Simulation summary

Formula, Symmetry, Case, Method, Remark, Result, lab value
TiV5Sn2, P-4m2, "neutral V vacancy (next to 2 Ti), 32-atom cell, from the pure elements", SevenNet-0 (machine-learned potential), -, E_form 0.5 eV, -
Sc5CNCl7, "P-1, #2", well-separated dopants, HSE06, doubtful: it includes the strain energy of another functional's geometry, pair interaction energy (negative = attractive) -1.010 eV, -
PtAu2, I4/mmm, "neutral Pt-on-Au antisite, 27-atom cell", optB86b-vdW, -, density of electronic states g(E) within roughly 0.4 eV on either side of the Fermi level 0.556 states/eV per atom, -
Ca3SiO, Imma, "S substituting for Si, 1 in 6", r²SCAN, -, cell parameter a 6.621 Å; b-axis length 9.381 Å; c-axis lattice parameter 6.646 Å; mean distance between the dopant and its 12 nearest neighbours 3.380 Å; ΔV_atom/V_atom -0.503 %, -
La3CoBi(100) slab, "I4/mcm, #140", thickness t = 7.4 Å, r²SCAN, -, work function 2.2 eV, -
B2PSb(11-20) slab, "R3m, #160", thickness t = 6.9 Å, r²SCAN, -, ionization potential (IP) 5.3 eV, -
Si(010) slab, "P21/m, #11", "d_slab = 5.8 Å, hydrogen termination", r²SCAN, -, computed Eg (direct) 2.656 eV, bulk Si (Fd-3m): smallest direct gap = 3.3 eV (approximate direct optical transition threshold)
EuHBr(100) slab, "P4/nmm, #129", thickness t = 4.1 Å, PBEsol+SOC, -, E_vac − E_CBM 3.0 eV, -
Au3NbTe4, P-43m, "Bi substituting for Te, 1 in 16", HSE06, -, computed max. energy gap near EF 1.336 eV; computed highest occupied to lowest unoccupied eigenvalue gap 0.000 eV, -
FrPbSb, "C2/m, #12", -, PBEsol, -, E_form -0.3 eV/atom, -
TiMo2(110) slab, "I4/mmm, #139", thickness t = 4.4 Å, EAM (force field), -, surface energy γ 1.8 J m⁻², -
BaAl2B2O7, R32, -, HSE06, -, onset of the high-absorption region (α ≥ 10/μm) 8.030 eV; reflectivity at 589 nm 4.417 %; refractive index n (λ = 589 nm) 1.532; extinction coefficient k at 589 nm 0.000; refractive index n (λ = 193 nm) 1.691; extinction coefficient k at 193 nm 0.003, -
MgCdZnS3, "Cm, #8", "point defect V_Mg^{0}, 36-atom simulation cell, with respect to the elemental phases", PET-OMat-S (machine-learned potential), -, E_form 5.5 eV, -
CaHfV2O8(100) slab, "I-4m2, #119", thickness t = 10.5 Å, HSE06, -, computed bandgap energy 4.1 eV, -
Hf2ZrNbS8, "Pm, #6", "2D slab, 1L", HISS+SOC, -, density of electronic states g(E) within roughly 0.2 eV on either side of the Fermi level 0.214 states/eV per atom, -
Sn2TeS6, P-31m, "sheet, 4 layers", rVV10, -, computed bandgap energy 0.7 eV, -